Computed values

We ran GAM on Ca2SnS3O [No. 26] (remark: doubtful: it includes the strain energy of another functional's geometry) and found that its energy of mixing from Ca2SnO4 and Ca2SnS4 in the Pbam structure is 153.2 meV/atom.